Computed values

| compound | case | method | remark | result |
|---|---|---|---|---|
| C interstitial near the SiO2/4H-SiC(11-20) interface | 1.3 Å into the amorphous SiO2 from interface 2, bonded to 1 C + 1 H + 1 O + 1 Si at charge +2, bonded to 1 O + 2 Si at charge -2 | HSE06 hybrid DFT | one site in one model; a metastable level; the defect moves or rebonds away from this site; this method missed its lab check; includes rebonding | vertical level above valence band of 4H-SiC (charge +1 to 0) 1.60 eV; relaxation energy after the vertical transition (charge +1 to 0) 1.31 eV; mass-weighted displacement ΔQ between the charge states (+1/0) 2.5 amu^½ Å |
| vacant Si site near the interface of Al2O3 on 4H-SiC(0001) | Si-terminated (0001) 4H-SiC/Al2O3 interface 1, site 5.9 Å from it on the 4H-SiC side, bonded to 4 C | HSE06 hybrid DFT | one site in one model; this method missed its lab check | vertical level above valence band of 4H-SiC (charge -2 to -3) 3.04 eV; relaxation energy after the vertical transition (charge -2 to -3) 0.34 eV; vertical level above valence band of 4H-SiC (charge -3 to -2) 2.37 eV; relaxation energy after the vertical transition (charge -3 to -2) 0.33 eV; mass-weighted displacement ΔQ between the charge states (-2/-3) 0.8 amu^½ Å |